amorphous InGaZnO₄ generated with a cooling rate of 270 K/ps, O atom (bonded to 1 In and 2 Ga at 1.85 to 2.15 Å), non-defective cell, melt-quench realization 1 | r2SCAN with semicore states (remark: such values missed their lab check; a learned potential made the glass) | ¹⁷O quadrupole coupling C_Q (eQV_zz/h): 6.42 MHz